SiHCl3 adsorbed on fluorinated α-Al2O3(0001), with 15.3 bridging F per nm², coverage 0.73 per nm², intact by HSE06-D3//r²SCAN+rVV10 (remark: not checked against measurements) → adsorption energy (negative if bound) -0.43 eV
amorphous In-Zn oxide (In:Zn = 1:1), O atom (bonded to 1 In and 3 Zn at 1.95 to 2.15 Å), defect-free, quenched sample 3 by LAK on r²SCAN geometries (remark: such values missed their lab check; a learned potential made the glass) → quadrupole coupling C_Q of ¹⁷O 2.80 MHz
Li$_7$Sn$_2$ (space group Cmmm), crystal structure from r2SCAN, cell edges c, a, b in order of increasing length by DFT-PBEsol → ballistic conductance per area (across the (111) plane) 0.214 ×10¹⁵ S/m²
hydrogenated amorphous carbon (a-C:H, 36 at.% H, C$_{96}$H$_{54}$ cell), one Cl2 molecule by PBE0-D3(BJ) on r²SCAN+rVV10 geometries (remark: not checked against measurements; the glass is a bond-switching model; for the intact gas, which may also react with the glass) → solution energy at the lowest site (from the free gas, negative if bound, median over 5 cells) 1.69 eV